At the r2SCAN ΔSCF on r2SCAN+rVV10 geometries level, a surface Co atom (bonded to 9 Co, and to I of the adsorbate; 0.1 Å above the adsorbate-free surface's top heavy atom; one of 4 alike) beside intact adsorbed SiH2I2 on bare Co(0001) (coverage 1.19 per nm²) (remark: its lab check passed, but had no case like this; its calibration, in a metal, may not carry over; at best metastable, as a reacted form is lower; about the mean of a spin-split line) shows a core-level Co 2p3/2 binding energy (from the Fermi level, calibrated to one measured line) of 778.27 eV.